Simulation summary

hexagonal Li2O2 [No. 194], nitrogen at the oxygen position (NO), equilibrated with the crystal's decomposition phases by r2SCAN with HSE06 band edges → formation energy with Fermi level at valence band top (charge +1) 2.58 eV, formation energy with Fermi level at valence band top (charge 0) 3.67 eV, formation energy with Fermi level at valence band top (charge -1) 6.80 eV
marcasite FeTe2 [No. 58], excess electron self-trapped as a small polaron by DFT-r2SCAN (remark: no self-trapped carrier was found) → trapping energy 0.00 eV